{"formula": "ZrVSnS6", "sg": "P3m1", "xc": "r²SCAN0", "net spin moment [μB per atom]": 0.11}
{"formula": "Y2Al3Si2", "sg": "C2/m", "xc": "r²SCAN+SOC", "electronic DOS in a window of about ±0.2 eV centered on the Fermi energy [states/eV per atom]": 0.280}
{"formula": "InAl3SbAs3", "sg": "P3m1", "case": "-1% biaxial strain in the (0001) plane", "xc": "DFT (r2SCAN)", "electron effective mass [m₀]": 0.11}
{"formula": "Ag2InGaS4", "sg": "I-42m", "xc": "hybrid DFT (HSE06)", "calculated direct gap E_g,dir [eV]": 1.578}
{"formula": "Mn2CoMg", "sg": "F-43m", "xc": "DFT (LDA)", "remark": "doubtful: it includes the strain energy of another functional's geometry", "formation enthalpy [eV atom⁻¹]": 0.31}
{"formula": "SnC6Si", "sg": "Amm2", "xc": "hybrid DFT (HSE06)", "calculated VBM–CBM gap [eV]": 0.00}
{"formula": "IrCu4Ag", "sg": "P3m1", "xc": "DFT-PBEsol", "electronic DOS in a window of about ±0.2 eV centered on the Fermi energy [states/eV per atom]": 0.529}
{"formula": "Sc3Pt2Ga", "sg": "Immm", "xc": "DFT-PBEsol", "atomic volume [A^3/atom]": 18.3}